[B3LYP-D4/C-PCM] the first transition state in the aqueous oxidation of the Ge-Si bond of GeH2-Si on an edge of a ten-atom cage cut from silicon and capped with H, as on a (100) face, with Si elsewhere (a cluster model of SiGe) by peracetic acid, 3 further explicit waters, etchant at 1 mol/L, multistep oxidation; at this point: Si-O forms: Ge–Si distance to the leaving group = 2.401 Å, absolute value of the imaginary frequency = 59 cm-1
[B3LYP-D4/C-PCM] intermediate of the Ge(OH)F2-SiH3 + HF reaction (SiGe cluster model, Ge–Si cleavage, in water), 3 further explicit waters, etchant at 1 mol/L, associative path; at this point: adduct: Ge–Si distance to the leaving group = 2.391 Å